Calculated properties

r2SCAN+rVV10 predicts that the reaction Si2H6(g) → Si2H5* + H* (dissociative adsorption; Si2H5 goes to the Ge atom and H to the B atom) at the two atoms of one dimer (bare Ge and bare B) on clean Ge(001)-2×1 (2.56 nm² cell) (remark: this method missed its lab check on barriers; a barrierless path may exist; one fragment hasn't reached its own site) has a barrier height referenced to the adsorbed state of 0.23 eV, a TS energy vs. separated reactants of -0.30 eV and an overall reaction barrier, maximum energy rise from any state to a subsequent state of 0.23 eV. r2SCAN+rVV10 gives the reaction AlMe3 → AlMe2* + Me* (dissociative adsorption) on InP(110) surface without adsorbates (surface cell area 1.47 nm²) (remark: this method missed its lab check on barriers) a barrier height referenced to the adsorbed state of 0.46 eV, a TS energy vs. separated reactants of -0.99 eV and a ΔE‡_rev of 0.32 eV.